Computed values

| Crystal | Symmetry | Functional | Result |
|---|---|---|---|
| CaTh3CN3 | Pm-3m | HSEsol | volume per atom 17.0 Å³ per atom |
| BN | R3m | r2SCAN+rVV10 | m_h* along the lightest direction 0.82 m_0; hole effective mass in the heaviest direction 1.25 m_0; depth of the highest opposite-spin valence state below the valence band maximum 0.00 eV; VB1–VB2 splitting at the VBM 0.00 eV |